Simulation summary

crystal; system; method; remark; est. post-escape outward K.E. of SiF(NH) (recoil energy 21.86 eV) [eV]; est. post-escape outward K.E. of SiF (recoil energy 23.5 eV) [eV]
β-Si3N4(0001) with 6.0 F and 6.0 NH per nm²; recoil ejection of SiF from the surface, kick along the outward normal to the group SiF as a whole, which has 3 Si-N bonds to the surface and whose Si lies 1.28 Å below the highest atom, 1.50 nm² cell at 0 K; r2SCAN molecular dynamics; not checked against measurements; 0.67; 3.33